Calculated properties

[a mean-field microkinetic model on optB88-vdW//rev-vdW-DF2 (worse than guessing on published processes)] thermal ALD of Mo on Mo(110) using MoCl4 and SiH(CH3)3, doses: 10 Pa for 2 s then 100 Pa for 10 s, with 5 s purges (remark: this model missed its lab check; saturation is unsure, as dense layers rebuild the surface; no growth of Mo, with solid C favoured; that may be false, as this functional puts deposition too far uphill; not yet steady): net Mo growth per cycle (100 °C) = 0.00 atoms/nm²
[a mean-field microkinetic model on RPBE//rev-vdW-DF2 (worse than guessing on published processes)] thermal atomic layer deposition of Mo3Si from MoCl4, followed by SiHCl3 and then H2, on the Si-terminated Mo3Si(110) surface, doses: 10 Pa for 2 s then 100 Pa for 10 s then 100 Pa for 10 s, with 5 s purges (remark: this model missed its lab check; some by-products' volatility is assumed; etching; that may be false, as this functional puts deposition too far uphill; the amount may depend on the film's assumed reach): net Mo growth per cycle (400 °C) = -1.9 atoms/nm², net Si growth per cycle (400 °C) = -0.62 atoms/nm²
[a mean-field microkinetic model on optB88-vdW//rev-vdW-DF2 (worse than guessing on published processes)] thermal ALD of MoSi2 on the Si-terminated (112) face of MoSi2 in its tetragonal structure (MoCl4 pulse then SiH3N(CH3)2 pulse), doses: 10 Pa for 2 s then 100 Pa for 10 s, with 5 s purges (remark: this model missed its lab check; some by-products' volatility is assumed; saturation is unsure, as dense layers rebuild the surface; self-limited growth, with solid C favoured; the amount may depend on the film's assumed reach): net Mo growth per cycle (400 °C) = 14 atoms/nm², net Si growth per cycle (400 °C) = 28 atoms/nm²